a-MgSiO₃, reaction Mg-O + HCl → Mg-Cl + H-O of one molecule with one Mg-O bond, typical Mg–O bond of 2.35 Å, with 6 O around the attacked Mg and 1 Si plus 3 Mg on the leaving O, at angles of 79°, 113° and 126° to the bond, after reaction / r2SCAN+rVV10 (remark: a learned potential made the glass; other bonds change too; the molecule splits at another bond first) / separation between the Mg under attack and the departing O: 3.24 Å / Mg···Cl separation of the attacked centre and the guest molecule's Cl: 2.53 Å / d(Cl_molecule–H_transferred): 2.67 Å / leaving O–transferred H separation: 0.97 Å